Computed values

We ran MACE-MPA-0 (machine-learned potential) on ScZnTl (P6$_{3}$/mmc, #194) and found that its heat of formation is -0.2 eV atom⁻¹.

We ran HSE06 hybrid DFT on GaScN2 (P3m1) (on the lattice of GaAlN2) and found that its calculated minimum direct band gap is 4.515 eV.

We ran MACE-MPA-0 (machine-learned potential) on TiBiFe2O6 (No. 146) and found that its cell volume per atom is 12 Å3/atom.

We ran HSE06@PBE on defect chalcopyrite HgAl$_{2}$Se$_{4}$ (biaxially strained by +3% in the (110) plane, cell otherwise fixed) and found that its calculated energy gap is 2.2 eV.